With DD-r²SCANH+SOC, we obtain for RbKAgTiOF5 (Imm2) a theoretical E_g (direct) of 7.187 eV.